At the r²SCAN level, ZnNa$_{2}$O$_{2}$ [Pbcn, orthorhombic] shows a volume per atom of 13 Å3/atom.

According to GGA-PBE, PaB$_{2}$ [P6/mmm, hexagonal] has a volume per atom of 12 Å3/atom.

At the r²SCAN level, BaPoO$_{3}$ [Pna2$_{1}$, orthorhombic] shows a volume per atom of 18 Å3/atom.

At the r2SCAN+rVV10 level, Nb$_{2}$CSe$_{2}$ [R-3m, rhombohedral] shows a volume per atom of 17 Å3/atom.

According to r²SCAN, Hg(HF)(AsF6)2 [P21/c] has a volume per atom of 14 Å3/atom.

At the r2SCAN+rVV10 level, GdSCl [Pmmn, orthorhombic] shows a volume per atom of 27 Å3/atom.

According to r²SCAN, CaCu5Sb [P21/m] has a volume per atom of 16 Å3/atom.

According to r²SCAN, Ti5Sn2C4 [R-3m] has a volume per atom of 13 Å3/atom.